First-principles data

PBE+SOC predicts that a two-dimensional (2D) nanosheet of TiSe2 has a density of electronic states g(E) within roughly 0.2 eV on either side of the Fermi level of 0.307 states/eV per atom.

DFT (PBE) gives AlB2-type VB2 (P6/mmm) (-0.8% uniaxial strain along [1-100]) a density of electronic states g(E) within roughly 0.2 eV on either side of the Fermi level of 0.413 states/eV per atom, a ⟨vF⟩ of 4.811 10⁵ m/s, a strain-induced change in total energy of 0.989 meV/atom and a uniaxial stress σ (positive in tension) of -5.152 GPa.

DFT (PBEsol) predicts that orthorhombic Hf2NiCu (#38) ((010) plane strained biaxially by +0.8%) (remark: doubtful: the average over energy may be far from the value at the Fermi level itself, and can even change the other way) has a density of electronic states g(E) within roughly 0.2 eV on either side of the Fermi level of 0.974 states/eV per atom.

AM05 gives tetragonal GeScInSe4 (#119) (remark: doubtful) a density of electronic states g(E) within roughly 0.2 eV on either side of the Fermi level of 0.212 states/eV per atom.

DFT-LDA gives tetragonal Sn2CdZnO4 (#123) a density of electronic states g(E) within roughly 0.2 eV on either side of the Fermi level of 0.163 states/eV per atom, a G_Hill of 41.35 GPa, a VRH Young's modulus of 112.9 GPa, a C11 of 220.7 GPa, a C12 of 102.0 GPa and a C13 of 98.95 GPa.

DFT-LDA gives cubic Sn4Ge3C (#215) a density of electronic states g(E) within roughly 0.2 eV on either side of the Fermi level of 0.106 states/eV per atom, a G_Hill of 34.11 GPa, a VRH Young's modulus of 87.67 GPa, a C11 of 101.2 GPa, a C12 of 51.37 GPa and a C44 of 42.10 GPa.

DFT-LDA predicts that hexagonal LaAgLi (#187) has a density of electronic states g(E) within roughly 0.2 eV on either side of the Fermi level of 0.967 states/eV per atom and a ⟨vF⟩ of 3.156 10⁵ m/s.

As measured, unstrained Cr3Se4 (C2/m) has an ordered moment of 4 μB (for Cr, 4.2 K, Cr I site). DFT-LDA gives monoclinic Cr3Se4 (#12) (uniaxial strain ε = -2% along [010]) a density of electronic states g(E) within roughly 0.2 eV on either side of the Fermi level of 0.419 states/eV per atom, a spin polarisation of the electronic states near the Fermi level of 13.53 %, a maximum atom-resolved spin moment of 3.325 μB, a strain-induced change in total energy of 2.517 meV/atom and a uniaxial stress σ (positive in tension) of -2.247 GPa.

r2SCAN+D3(BJ) predicts that monoclinic NbWS4 (#8) (+2% equibiaxial strain in (100), other strain components zero) has a density of electronic states g(E) within roughly 0.2 eV on either side of the Fermi level of 0.372 states/eV per atom, a strain-induced change in total energy of 12.49 meV/atom and an average in-plane normal stress (+ tensile, − compressive) of 5.332 GPa.

DFT-LDA predicts that Pt2CuPb (Fm-3m) has a density of electronic states g(E) within roughly 0.2 eV on either side of the Fermi level of 0.558 states/eV per atom and a ⟨vF⟩ of 6.729 10⁵ m/s.

DFT (PBE) gives a sheet of Ge2PbC3 (+1.2% biaxial strain in its plane) a density of electronic states g(E) within roughly 0.2 eV on either side of the Fermi level of 0.163 states/eV per atom.

r2SCAN meta-GGA gives trigonal Pb3Ge5 (#156) a density of electronic states g(E) within roughly 0.2 eV on either side of the Fermi level of 0.286 states/eV per atom.

DFT-LDA gives inverse Heusler Mn2CoSi a density of electronic states g(E) within roughly 0.2 eV on either side of the Fermi level of 0.823 states/eV per atom, a ⟨vF⟩ of 1.335 10⁵ m/s, a spin polarisation of the electronic states near the Fermi level of 91.76 % and a maximum atom-resolved spin moment of 2.369 μB.

DFT (PBEsol) predicts that orthorhombic RuCuAl2 (#67) (uniaxial ε_[100] = +2.4%, ε⊥ = 0) has a density of electronic states g(E) within roughly 0.2 eV on either side of the Fermi level of 0.515 states/eV per atom, a strain-induced change in total energy of 7.905 meV/atom and a uniaxial stress σ (positive in tension) of 7.716 GPa.

DFT-LDA gives trigonal MoVS2Se2 (#156) a density of electronic states g(E) within roughly 0.2 eV on either side of the Fermi level of 0.546 states/eV per atom, a spin polarisation of the electronic states near the Fermi level of -6.13 % and a maximum atom-resolved spin moment of 0.146 μB.

r2SCAN meta-GGA gives orthorhombic NbCoNi2Al2 (#38) a density of electronic states g(E) within roughly 0.2 eV on either side of the Fermi level of 0.535 states/eV per atom.